With DFT (r2SCAN), we obtain for Ni2HfGe (Cmcm) a B<sub>0</sub> of 180 GPa.